First-principles data

Task: estimate the DFT-PBEsol result for NiAl (Pm3̄m) (in tension along [221], other stresses relaxed) (remark: past the first instability in r2SCAN).
Answer: true stress at 10% elongation 18.5 GPa, true stress at 12.5% elongation 20.7 GPa, true stress at 15% elongation 22.2 GPa, true stress at 17.5% elongation 22.8 GPa, true stress at 20% elongation 23.0 GPa and true stress at 22.5% elongation 22.7 GPa

Q: What does RPBE on r2SCAN geometries give for Mo diffusing by the vacancy mechanism in Ru₂Al₃ (I4/mmm) (on Al's site, paired with a vacancy of Al, rich limits set by the pure elements or spontaneous vacancies, ignoring other compounds) (remark: the same calculation in r2SCAN missed its lab check; diffusion in real samples may be far faster)?
A: The diffusion activation energy at the equilibrium vacancy concentration under Ru-rich conditions is 2.51 eV and the diffusion activation energy at the equilibrium vacancy concentration under Al-rich conditions is 3.63 eV.

Q: What does r2SCAN+rVV10 give for Co_5 cluster on α-cristobalite SiO₂(101) with 4.9 single silanols per nm² (lowest form found, unreacted with the surface) (remark: this method missed its lab check; rests on an intact structure that is metastable against reacting with the surface; the reference is hcp Co, though this method puts fcc lower)?
A: The formation energy per atom relative to the bulk metal is 2.47 eV.

Q: What does DFT-PBEsol give for a kink in the [11̄1]-directed step bounding the (110) terrace of Ta (Im3̄m) (unreconstructed, from the vicinal (11 7 -2) surface with kinks 7.6 Å apart and terraces 9.0 Å wide, mean over the Ta atoms with 12 neighbours within 3.41 Å)?
A: The displacement u_⊥ from the bulk lattice site (normal to the vicinal plane, positive outwards) is 0.04 Å, the mean signed deviation of bond lengths from their bulk values is -0.2 % and the mean energy of the filled d states (E_F set to zero) is -1.69 eV.